Simulation summary

Task: estimate the PW91 result for the (110) facet of chalcopyrite ZnSiP2 (I-42d) (thickness t = 17.2 Å).
Answer: ionization potential 5.58 eV

Q: What does PBE+D3(BJ) give for Bi2Sb4Se2Te7 (P1)?
A: The lattice constant a is 4.254 Å, the lattice constant b is 10.20 Å and the lattice constant c is 11.26 Å.

Q: What does DFT-PBE give for the (11-20) surface of CuPt-ordered GaAlAs2 (R3m) (8.1 Å film)?
A: The ionization potential is 5.18 eV.

Q: What does HSE06@PBE give for the (001) surface of Li4PH (I41/a) (9.0 Å film)?
A: The theoretical smallest direct gap is 2.367 eV.

Task: estimate the DFT-r2SCAN result for In3NPAs (P3m1).
Answer: energy of formation -0.12 eV per atom

Task: estimate the DFT-PBE result for the (10-10) facet of cadmium manganese telluride CdMn3Te4 (P-3m1) (thickness t = 7.3 Å) (remark: not the ground state).
Answer: mean distance to the nearest neighbour 2.790 Å, distance between the film's outermost nuclei 6.344 Å and shortest distance between two atoms 2.703 Å

Q: What does PET-MAD-S 1.6 (machine-learned potential) give for Ta2NbCN2 (Amm2) (remark: without LO-TO splitting)?
A: The top optical phonon is 741 cm⁻¹.

Task: estimate the PBEsol+D3(BJ) result for a substitutional antimony impurity at the silicon site (Sb_{Si}) in SiSSe (P3m1) (on 1 of 9 sublattice sites).
Answer: theoretical widest gap near the Fermi level 0.281 eV and theoretical gap between filled and empty levels 0.000 eV